First-principles data

At the r2SCANh level, Sr24HfGe7O40 (Imm2) shows a mean atomic volume of 14.9 Å³/atom.
At the DFT-r2SCAN level, a (01-12) slab of Ga2 Sc3 Zn1 (P-3m1) shows an E<sub>vac</sub> − E<sub>F</sub> of 3.84 eV.
At the DFT-r2SCAN level, the (10-10) surface of Zr5Al3N (P63/mcm) shows an E<sub>vac</sub> − E<sub>F</sub> of 4.54 eV.
At the the study of a defect (r2SCAN+rVV10, against HSE06's band edges) level, the point defect S<sub>i</sub> in As7 In8 Sb1 (F-43m) shows a ΔE<sub>f</sub> of the defect at midgap under optimal growth conditions for its formation of 2.20 eV and an interstitial formation energy at mid-gap (elemental reference) of 1.13 eV.
At the DFT-r2SCAN level, the point defect Va<sub>N</sub><sup>×</sup> in 413 MAX phase AlTi<sub>4</sub>N<sub>3</sub> (N-rich) shows a formation enthalpy of 3.48 eV.
At the r2SCAN+rVV10 level, the (001) surface of HfSnS3 (Pnma) shows an ionization energy of 5.70 eV.
According to the Bethe-Salpeter equation (on r2SCAN's bands), wolframite InTaO<sub>4</sub> (P2/c) has an E<sub>b</sub>^BSE (lowest singlet exciton) of 0.730 eV, an energy separation from S<sub>1</sub> to the first bright excitonic state of 92 meV, an energy of the first non-dark singlet exciton relative to the lowest singlet of 92 meV, a total oscillator strength of the lowest bright exciton of 0.23 per nm³, a first bright exciton's oscillator strength in its most strongly absorbed polarisation of 0.7 per nm³ and a singlet–triplet exchange splitting of the lowest exciton of 141.7 meV.
Experiment gives Ti2InC (P63/mmc) a density of 6.2 g/cm³ (theoretical density from lattice parameters). According to DFT-r2SCAN, Ti2InC (P63/mmc) has a mass density of 6.16 g/cm^3, an energy above the convex hull of competing phases of -42 meV per atom, an E<sub>coh</sub> per atom of 5.64 eV per atom and an electronic DOS g(E<sub>F</sub>) of 0.28 per eV per atom.
At the r2SCAN+U+rVV10 level, a (110) slab of Mo1 O4 Zn1 (C2/m) shows an ionization energy of 7.41 eV.
In the lab, Ca2 Ge1 O4 (α) shows a density of 3.62 g/cm³. At the DFT-r2SCAN level, Ca2 Ge1 O4 (I4<sub>1</sub>/acd) shows a mass density of 4.42 g/cm^3, an energy above the convex hull of competing phases of 95 meV per atom and an E<sub>coh</sub> per atom of 5.48 eV per atom.
According to BEEF-vdW, on RPBE's structures, a (001) slab of Al3 Fe2 (I4/mmm) has an O adsorption energy (BEEF-vdW) of -1.02 eV, a N adsorption energy (BEEF-vdW) of -0.44 eV and an E<sub>ads</sub>(N) − E<sub>ads</sub>(O) (BEEF-vdW) of 0.58 eV.
According to DFT-PBEsol, beta-TaON (P21/c) has a ΔE<sub>f</sub> of -2.04 eV per atom.
According to HSE06 with spin-orbit coupling, Hf1 Pb1 Se4 Tl2 (C2/c) has a theoretical bandgap of 0.74 eV.
According to DFT-r2SCAN, Bi3 Pd2 Sr3 (Cmcm) has a mass density of 7.88 g/cm^3, an energy above the convex hull of competing phases of 8 meV per atom, an E<sub>coh</sub> per atom of 3.42 eV per atom and an electronic DOS g(E<sub>F</sub>) of 0.33 per eV per atom.
According to r2SCAN+U, Ba15 Cu8 Na1 O24 (C2) has a mean atomic volume of 16.9 Å³/atom.
At the r2SCAN, against HSE06's band edges level, the point defect Ag<sub>Bi</sub> in Bi1 O6 Y3 (R-3) shows a donor ionization energy of 3.03 eV, an acceptor level above the VBM of 0.89 eV and a trap depth of the deepest defect level, relative to the nearest band edge of 0.89 eV.